tetragonal GdIr₂Ge₂ [I4/mmm, No. 139] by r²SCAN -> calculated energy band gap 0.00 eV